With GGA-PBE, we obtain for AlIn2ScO6 in Cm, #8 (ε_[100] = -1%, uniaxial) an average electron effective mass of 0.31 m_e.
With GGA-PBEsol, we obtain for YInAl2N4 in P4/mmm an average electron effective mass of 0.16 m_e.
With TPSS, we obtain for Al5PAs4 in Cm, #8 (in the unit cell of Ga5PAs4) (remark: doubtful) an average electron effective mass of 0.31 m_e.
Calculations on Ga2AlInO6 in Cm, #8 with mBJ yield an average electron effective mass of 0.36 m_e.